Task: estimate the rigid-ion Morse (force field) result for O₆Si₂Ti (space group C2, No. 5) (ε_biax = -0.8% in the (001) plane).
Answer: atomic volume 14.1 Å³ per atom

Q: What does CHGNet 0.3.0 (machine-learned potential) give for GaO₃Sc (space group R32, No. 155) (ε_biax = -1% in the (0001) plane)?
A: The atomic volume is 10.9 Å³ per atom.